DFT results

Within r²SCAN+SOC, Y4ZnC2Bi (space group P-6m2) (remark: doubtful: it includes the strain energy of another functional's geometry) is found to have a formation energy of -0.55 eV per atom.